Simulation summary

Calculations on diffusion of the pair of substitutional As and a vacancy on Si sites along the (112)[1-10] symmetric tilt grain boundary in C11b WSi2 with GGA-PBEsol (remark: not checked against measurements) yield a migration barrier (along [1-10]) of 2.13 eV, a migration barrier (along [11-1]) of 2.84 eV, a migration barrier in the easiest direction minus the bulk's of 1.14 eV and a migration barrier in the easiest direction minus the bulk's, plus the segregation energy of -0.75 eV.